DFT results

Task: estimate the PBE result for the (110) face of NbTaHf2C4 (space group #123) (film thickness 11.4 Å) (remark: doubtful).
Answer: density of states within about 0.2 eV of the Fermi energy 0.291 states/eV per atom

Q: What does PBEsol give for WMoN2 (space group #187)?
A: The density of states within about 0.2 eV of the Fermi energy is 0.515 states/eV per atom and the average electron speed at the Fermi level is 6.373 10⁵ m/s.